Computed values

crystal  symmetry  method  result
PdNiSc₂  P4/mmm  r²SCAN  permittivity at 633 nm (ε1) -2.5; permittivity at 633 nm (ε2) 7.6
In₃IrLa₄  P4/mmm  r²SCAN  interband ε2 (3 eV) 11; interband ε2 (5 eV) 7.9
Zn₄Y₃Sr  P4/mmm  r²SCAN  volume 24.0 Å³ per atom
RbKNiH6  P3m1  r2SCAN+rVV10 shifted to the HSE06 gap  onset of direct absorption at 1 per μm 4.36 eV; calculated onset above band gap 0.07 eV; onset of direct absorption at 10 per μm 4.67 eV; direct absorption at 589 nm 0.00 per μm; efficiency of an ideal solar cell 0.5 μm thick by direct absorption 0.0 %
TmAlSi  Cmcm  r²SCAN  states at the Fermi level per eV per atom of its element (Tm 5d) 0.37; states at the Fermi level per eV per atom of its element (Al 3p) 0.094; states at the Fermi level per eV per atom of its element (Si 3p) 0.21
K2Mg(CO3)2·4H2O  P21/c  r2SCAN+rVV10  electrons per atom (filled shells, K 3p) 6.0; band centre from the valence band top (filled shells, K 3p) -11.42 eV; electrons per atom (filled shells, H 1s) 0.4; band centre from the valence band top (filled shells, H 1s) -7.13 eV; electrons per atom (filled shells, C 2p) 1.4; band centre from the valence band top (filled shells, C 2p) -5.51 eV
PtFe₅  P4/mmm  r²SCAN  resistivity times mean free path along worst axis 12.9 ×10⁻¹⁶ Ω m²; spin polarisation of current 71 %
Os₂NaCs₃O₉  P6₃/mmc  r²SCAN  mean Bader charge (Cs) 0.89 e; mean Bader charge (Na) 0.91 e; mean Bader charge (Os) 2.69 e; mean Bader charge (O) -1.00 e